Calculated properties

At the r2SCAN meta-GGA level, the 121Sb Mössbauer spectrum of AmSbO4 (space group P21/c) shows a Sb Mössbauer isomer shift with respect to InSb of 7.82 mm/s, a Sb quadrupole interaction eQV_zz of -2.51 mm/s, a principal EFG component Vzz at the Sb site of 5.72 ×10²¹ V/m² and a Sb quadrupolar asymmetry parameter ηQ of 0.17.